Simulation summary

bare Cu(111), surface Cu atom (bonded to 9 Cu, and to O of the adsorbate; 0.1 Å above the adsorbate-free surface's top heavy atom) beside intact adsorbed acetone, coverage 1.14 per nm² by r2SCAN ΔSCF on r2SCAN+rVV10 geometries → Cu 2p3/2 core-level binding energy (CLBE, Fermi-level reference, aligned to one measured peak) 932.46 eV, Cu 2p3/2 relative binding energy (substrate line set to zero) -0.34 eV, initial-state component of the Cu 2p3/2 binding energy shift with respect to the substrate line -0.29 eV, final-state contribution to the Cu 2p3/2 core-level shift relative to the substrate peak -0.05 eV
wurtzite BeO (space group P6_3mc), hydrogen-for-oxygen substitution, net charge +1 e by HSE → on-site force constant of H along the softest direction 3.9 eV/Å², middle eigenvalue of the on-site force-constant matrix of H 4.5 eV/Å², maximum principal value of the onsite force-constant tensor Φii of the hydrogen atom 4.5 eV/Å²
Sc3GaC (space group Pm-3m), geometry optimized at the r²SCAN level by LAK (remark: its Fermi surface is small, so slight doping could change this greatly) → ballistic conductance per unit area across the (001) plane 0.0405 ×10¹⁵ S/m², ballistic conductance per unit area across the (110) plane 0.0368 ×10¹⁵ S/m², ballistic conductance per unit area across the (111) plane 0.0375 ×10¹⁵ S/m²
low-density amorphous structure of InGaZnO4 at 5.53 grams per cubic centimetre, O atom (bonded to 2 In, 1 Ga and 1 Zn; to 1 In, 1 Ga and 1 Zn without the defect; 3.45 Å from the defect) at interstitial H (charge -1; as H on metal; nearest metals In at 1.7 Å, Zn at 2.7 Å, In at 2.7 Å, Zn at 3.9 Å and Ga at 3.9 Å) by LAK on r2SCAN geometries (remark: such values missed their lab check; a learned potential made the glass; usually not the lowest form at this charge; includes a lasting rearrangement of the glass) → C_Q(¹⁷O) 3.55 MHz